Computed values

harmonic transition-state theory on RPBE//rev-vdW-DF2 run on CH3OH* → CH3O* + H* on Mo(321) already carrying 10.8 × 10¹⁴ F adatoms/cm², lateral cell area: 1.11 nm² (remark: any barrier to entering the layer is left out) finished: log₁₀ of the reaction probability per gas-surface collision at 300 °C, without blocking by the layer = -10.9
harmonic transition-state theory on rev-vdW-DF2 run on reaction Rh(acac)(cod)* → Rh(cyclo[CH2CH2CHCHCH2CHCHCH])(acac)* + H* on Rh(111) precovered with 5.1 O per nm², 1.57 nm² cell, acac: acetylacetonate, cod: 1,5-cyclooctadiene (remark: this method missed its lab check on clean surfaces' barriers; any barrier to entering the layer is left out; may be too fast, as any rise to the separated fragments isn't counted) finished: log₁₀ of the reaction probability per gas-surface collision at 300 °C, without blocking by the layer = 0.0
harmonic transition-state theory on rev-vdW-DF2 run on the reaction Cu(hfac)(vtms)* → Cu(vtms)* + hfac* on Al-terminated θ-CuAl2(001) precovered with 13.7 H per nm², 1.83 nm² cell, hfac: hexafluoroacetylacetonate, vtms: vinyltrimethylsilane, SiC5H12 (remark: this method missed its lab check on clean surfaces' barriers; the surface itself rearranges; the layer rearranges into a higher form than its reference, and a lower one may exist; may include a further rebuilding of the surface; may be too fast, as any rise to the separated fragments isn't counted) finished: log₁₀ of the reaction probability per gas-surface collision at 300 °C, without blocking by the layer = 0.0
harmonic transition-state theory on RPBE//rev-vdW-DF2 run on reaction CoCp(CO)2* → Co(cyclo[CCHCHCHCH])(CO)2* + H* on Co/Si-terminated CoSi(100) precovered with 15.4 H per nm², lateral cell area: 1.56 nm² (remark: the barrier may be too high, as the path starts above the reactants' lowest state; may be too fast, as any rise to the separated fragments isn't counted) finished: log₁₀ of the reaction probability per gas-surface collision at 300 °C, without blocking by the layer = -15.6
harmonic transition-state theory on RPBE//rev-vdW-DF2 run on HCOOH* → COOH* + H* on EtCp-precovered Ru(10-15) (1.8 EtCp/nm²), lateral cell area: 1.69 nm² (remark: any barrier to entering the layer is left out; the saddle is mainly another motion than the bond's breaking) finished: log₁₀ of the reaction probability per gas-surface collision at 300 °C, without blocking by the layer = -1.6
harmonic transition-state theory on optB88-vdW//rev-vdW-DF2 run on reaction ScCp2Cl* → ScCp2* + Cl* on Al/Sc-terminated Al3Sc(111) precovered with 10.3 H per nm², lateral cell area: 2.03 nm² (remark: the same calculation in rev-vdW-DF2 missed its lab check on clean surfaces' barriers; any barrier to entering the layer is left out; may be too fast, as any rise to the separated fragments isn't counted) finished: log₁₀ of the reaction probability per gas-surface collision at 300 °C, without blocking by the layer = 0.0
harmonic transition-state theory on rev-vdW-DF2 run on reaction MoO2Cl2* → MoO2Cl* + Cl* on Si-terminated tetragonal MoSi2(112) precovered with 6.5 CH3 per nm², lateral cell area: 1.24 nm² (remark: this method missed its lab check on clean surfaces' barriers; the layer has a lower arrangement that the search missed; the surface itself rearranges; the layer rearranges into a higher form than its reference, and a lower one may exist; may include a further rebuilding of the surface; may be too fast, as any rise to the separated fragments isn't counted) finished: log₁₀ of the reaction probability per gas-surface collision at 300 °C, without blocking by the layer = 0.0
harmonic transition-state theory on RPBE//rev-vdW-DF2 run on dissociation of adsorbed Ni(PF3)4 into adsorbed Ni(PF3)3 and PF3 on the Ni/Si-terminated NiSi(111) surface bearing 2.6 H atoms per nm², lateral cell area: 1.54 nm² (remark: may be too fast, as any rise to the separated fragments isn't counted) finished: log₁₀ of the reaction probability per gas-surface collision at 300 °C, without blocking by the layer = -17.7